Calculated properties

Task: estimate the transition-state theory on ωB97M-V//r2SCAN+rVV10 with a CCSD(T) cluster correction result for the reaction PH3(g) + H* → PH2* + H2(g) (exchange with a surface group; the two bonds swap partners) at a surface Si atom on H-covered Si0.75Ge0.25(001)-2×1, strained to the lattice of Si (−1.0%) (2.36 nm² cell) (remark: not checked against measurements; one random arrangement of the alloy).
Answer: log10 of the gas-surface reaction rate in s⁻¹ per free site at a reactant gas pressure of 1 Torr and 400 °C -14.0, log10 of the gas-surface reaction rate in s⁻¹ per free site at a reactant gas pressure of 1 Torr and 600 °C -10.1, log10 of the gas-surface reaction rate in s⁻¹ per free site at a reactant gas pressure of 1 Torr and 800 °C -7.5, log10 of the gas-surface reaction rate in s⁻¹ per free site at a reactant gas pressure of 1 Torr and 1000 °C -5.8, base-10 logarithm of the rate constant (s⁻¹) at 400 °C, with the adsorbed state as the initial state -6.3 and base-10 logarithm of the rate constant (s⁻¹) at 600 °C, with the adsorbed state as the initial state -2.1